When CsKNO8I (I-4m2) is calculated with LDA (remark: doubtful: the cell and its end members may not have kept one structure), the mixing energy relative to Cs2NO8I and K2NO8I in the I-4m2 structure is -4.163 meV atom⁻¹.